formula, symmetry, functional, density of states within about 0.4 eV of the Fermi level [states/eV per atom]
Al2Zn2Ti2Hf, P2/m, DFT-HSE06, 0.521